Computed values

Calculations on the Cl-Cl pair (Cl on Mo's site) in Mo (space group Im-3m) (108-site supercell, 2.78 Å apart, on lattice sites 2.73 Å apart, sharing no host neighbours) with r²SCAN yield a Cl displacement from the ideal lattice site (larger of 2 distinct values) of 0.75 Å.